Computed values

Crystal, Space group, System, Method, Strain energy [meV/atom], Mean in-plane normal stress in the tension-positive convention [GPa]
Bi4Se3Te3, Pm, +1% equibiaxial strain in (001), PBE+D3(BJ), 1.177, 0.612